Computed values

BiSbSeTe2, atomically thin sheet by GGA-PBE → electron affinity 4.5 eV
Br2CsLi [P4/nmm], (100) surface plane, thickness t = 10.5 Å by PBE+D3 → electron affinity 1.8 eV
AgAl5 [C2/m], (100) surface, 21.0 Å film by WC (remark: doubtful) → density of states within about 0.2 eV of the Fermi level 0.384 states/eV per atom
SiGe [Pmma], (100) surface, 9.9 Å film, hydrogen-capped by vdW-DF-cx → electron affinity 3.4 eV